Simulation summary

Zr4SiAs [P4/mcc], (332) surface; r2SCAN meta-GGA; surface energy: 1.95 J/m²
CdMo6Se8 [R-3, #148], (11-20) surface plane; r2SCAN meta-GGA; surface energy: 0.40 J/m²
Cu16Hg8AuSi7Te24S8 [P1], (11-1) surface; r2SCAN+rVV10; surface energy: 0.48 J/m²
Nb6Cr7 [R-3m, #166], (0001) surface plane; r2SCAN meta-GGA; surface energy: 2.52 J/m²
Ta3Fe8Al [P3m1, #156], (01-11) surface plane; r2SCAN meta-GGA; surface energy: 2.74 J/m²
antiperovskite Co3CuN, (210) surface plane; r2SCAN meta-GGA; surface energy: 1.98 J/m²
Mn6Fe7 [P-1, #2], (110) surface plane; r2SCAN meta-GGA; surface energy: 2.31 J/m²
ScZr2Co [Pnma, #62], (221) surface plane, spin-restricted; r2SCAN meta-GGA; surface energy: 1.70 J/m²
TiTaCu [P4/nmm, #129], (102) surface plane; r2SCAN meta-GGA; surface energy: 2.38 J/m²
Mg4PdGa [F-43m, #216], (111) surface plane, different surface termination; r2SCAN meta-GGA; surface energy: 0.92 J/m²
defect chalcopyrite zinc aluminum telluride, (100) surface plane; r2SCAN meta-GGA; surface energy: 0.43 J/m²
Dy3CuSnSe7 [P63, #173], (11-22) surface plane; r2SCAN+rVV10 (remark: may be polar); surface energy: 0.77 J/m²
La3InN [Cmcm, #63], (111) surface plane; r2SCAN meta-GGA (remark: perhaps lowered by a distortion); surface energy: 0.77 J/m²
La2BeGa2O7 [P-421m, #113], (201) surface plane; r2SCAN meta-GGA; surface energy: 1.15 J/m²
La2MgNi2 [P4/mbm, #127], (310) surface plane, spin-restricted; r2SCAN meta-GGA; surface energy: 0.97 J/m²
HfTi5C3 [C2/m, #12], (001) surface plane; r2SCAN meta-GGA; surface energy: 2.53 J/m²
Na4BaTi2Si10B2O30 [P-1, #2], (100) surface plane; r2SCAN meta-GGA (remark: perhaps lowered by a distortion); surface energy: 1.12 J/m²
Y3Ni2Zn9 [Immm, #71], (011) surface plane, spin-restricted; r2SCAN meta-GGA; surface energy: 1.29 J/m²
Pt2Si3 [P63/mmc, #194], (10-10) surface plane; r2SCAN meta-GGA; surface energy: 1.13 J/m²
Sc5S2 [C2/c, #15], (510) surface plane; r2SCAN+rVV10; surface energy: 1.27 J/m²
PdRh2Nb4Se12 [C2/m, #12], (20-1) surface plane; r2SCAN+rVV10; surface energy: 0.19 J/m²
K3SeI [Pnma, #62], (100) surface plane; r2SCAN+rVV10; surface energy: 0.27 J/m²
Ga8BiSb7 [F-43m, #216], (111) surface plane; r2SCAN+rVV10 (remark: may be polar); surface energy: 0.86 J/m²
LiThCu4 [F-43m, #216], (331) surface plane; r2SCAN meta-GGA; surface energy: 1.44 J/m²